r2SCAN+rVV10 run on clean C54-TiSi2(001), surface Ti atom (bonded to 8 Si, and to F of the adsorbate; level with the adsorbate-free surface's top heavy atom) beside intact adsorbed octafluorocyclobutane, surface coverage 0.64 nm⁻² (remark: the thin slab distorts; the surface is metastable, as it has a lower form; at best metastable, as a reacted form is lower) finished: shortest Ti-Si bond distance = 2.53 Å, d_max(Ti–Si) = 2.89 Å, surface–adsorbate Ti–F bond length = 2.40 Å